C2PtTa4 (Cmcm, orthorhombic)
functional: r2SCAN
average Bader volume of Ta: 13.0 Å^3
average Bader volume of Pt: 22.6 Å^3
average Bader volume of C: 11.8 Å^3

F6IrLa (Fm-3m, cubic)
functional: r2SCAN
per-atom electron population of the occupied La(5d) states: 0.9
centroid of the occupied La 5d PDOS (E_VBM = 0): -5.55 eV
per-atom electron population of the occupied La(4f) states: 0.2
centroid of the occupied La 4f PDOS (E_VBM = 0): -4.78 eV
per-atom electron population of the occupied Ir(5d) states: 6.9
centroid of the occupied Ir 5d PDOS (E_VBM = 0): -1.72 eV